DFT results

Calculations on In₂GaAlO₆ in P6̄m2, no. 187 (under 6 GPa) with SevenNet-l3i5 (machine-learned potential) yield a cell volume per atom of 11.3 Å³/atom.
With PBE, we obtain for ordered Sn<sub>0.5</sub>Ge<sub>0.125</sub>Si<sub>0.375</sub> in Pmm2 (biaxial ε<sub>∥</sub> = +2.4%, (010) plane) a cell volume per atom of 29.3 Å³/atom.
Calculations on Ti<sub>5</sub>Si<sub>3</sub>C in P6<sub>3</sub>/mcm (biaxial ε<sub>∥</sub> = +1%, (0001) plane) with CHGNet 0.3.0 (machine-learned potential) yield a cell volume per atom of 14.2 Å³/atom.
With PET-MAD-S 1.6 (machine-learned potential), we obtain for LiCaAlP2 in Pmmm (-1.5% biaxial strain in the (001) plane) a cell volume per atom of 23.4 Å³/atom.